First-principles data

crystal; symmetry; theory; result
Mo2 V4 W5; C2/m; r2SCAN, with independent particles; "extinction coefficient k of the film at 365 nm 2.97; film RI at 365 nm 3.28"
(2 1 0)-oriented Ag1 Te2 surface; Pa-3; r2SCAN+rVV10; work function 5.07 eV
Br6 Gd1 Rb3; C2/c; r2SCAN; ΔH_f -2.10 eV/atom
As1 Sb1 Te3; C2/m; r2SCAN+rVV10; "lowest optical phonon frequency 37 1/cm; maximum zone-center phonon frequency with LO-TO splitting 193 1/cm"